Simulation summary

[r2SCAN+rVV10] amorphous 30.5PbO–17.9ZnO–5.3La₂O₃–46.3TeO₂ (mol%) (remark: a learned potential made the glass): ion-clamped dielectric constant = 4.50, static dielectric constant ε_0 = 21.8
[r²SCAN] amorphous W62Ta27Ni11 (remark: a learned potential made the glass; some cells are partly ordered; not converged): Seebeck coefficient (300 K) = 0.2 μV/K
[r2SCAN+rVV10] amorphous Hf49Ti23Zr16Sc12 oxide (remark: a learned potential made the glass): harmonic heat capacity at 100 K = 0.143 J/(g K), harmonic heat capacity at 150 K = 0.222 J/(g K), harmonic heat capacity at 200 K = 0.285 J/(g K), harmonic heat capacity at 250 K = 0.332 J/(g K), harmonic heat capacity at 300 K = 0.367 J/(g K), harmonic heat capacity at 400 K = 0.411 J/(g K)
[r2SCAN+rVV10] amorphous 67.5SiO₂–20.5B₂O₃–11.9Al₂O₃ (mol%) (remark: a learned potential made the glass): harmonic heat capacity at 500 K = 1.04 J/(g K), harmonic heat capacity at 600 K = 1.11 J/(g K)
[r2SCAN+rVV10] amorphous Si₀.₇Al₀.₂₂Zr₀.₀₈O₀.₈₆₈N₀.₆₈₂ (remark: a learned potential made the glass; this method failed its lab check; its conductivities tend to be low): Allen-Feldman thermal conductivity at 300 K = 1.12 W m-1 K-1, thermal diffusivity at 300 K = 0.535 mm²/s
[r2SCAN+rVV10] amorphous B₆₁C₂₁N₁₈ (2.033 g/cc) (remark: a learned potential made the glass): harmonic heat capacity at 100 K = 0.185 J/(g K), harmonic heat capacity at 150 K = 0.382 J/(g K), harmonic heat capacity at 200 K = 0.594 J/(g K), harmonic heat capacity at 250 K = 0.799 J/(g K), harmonic heat capacity at 300 K = 0.984 J/(g K), harmonic heat capacity at 400 K = 1.28 J/(g K)
[r2SCAN+rVV10] amorphous Ge₂₅Ga₂₂Te₅₃ (remark: a learned potential made the glass): harmonic heat capacity at 100 K = 0.188 J/(g K), harmonic heat capacity at 150 K = 0.216 J/(g K), harmonic heat capacity at 200 K = 0.228 J/(g K), harmonic heat capacity at 250 K = 0.234 J/(g K), harmonic heat capacity at 300 K = 0.238 J/(g K), harmonic heat capacity at 400 K = 0.242 J/(g K)
[r2SCAN+rVV10] amorphous Ge26Ga8Te66 (remark: a learned potential made the glass; this method failed its lab check; its conductivities tend to be low): Allen-Feldman thermal conductivity at 300 K = 0.131 W m-1 K-1, thermal diffusivity at 300 K = 0.109 mm²/s
[HSE06] a-InGaZnO (atomic ratio In:Ga:Zn:O = 14.3:14.3:14.3:57.1), interstitial copper atom (Cuᵢ) (remark: this method failed its lab check; a learned potential made the glass): standard deviation of the (+3/+2) charge transition level above the VBM across sites = 0.36 eV, standard deviation of the (+2/+1) charge transition level above the VBM across sites = 0.23 eV
[r2SCAN+rVV10] amorphous Ge32As28Se40 (remark: a learned potential made the glass): gravimetric density = 4.624 g/cc, Young's modulus = 26.426 GPa, average coordination number = 2.923, average nearest-neighbor bond length = 2.439 Å, formation energy per atom = -0.076 eV atom⁻¹
[r²SCAN] amorphous Zr₅₆B₂₅Ir₁₄Si₅ (remark: a learned potential made the glass; this method failed its lab check): total thermal conductivity at 300 K = 3.96 W m-1 K-1, κ_e at 300 K = 3.49 W m-1 K-1, κ_L(300 K) = 0.47 W m-1 K-1
[r2SCAN+rVV10] amorphous As42Sb6Se52 (remark: a learned potential made the glass): harmonic heat capacity at 100 K = 0.220 J/(g K), harmonic heat capacity at 150 K = 0.261 J/(g K), harmonic heat capacity at 200 K = 0.281 J/(g K), harmonic heat capacity at 250 K = 0.291 J/(g K), harmonic heat capacity at 300 K = 0.297 J/(g K), harmonic heat capacity at 400 K = 0.304 J/(g K)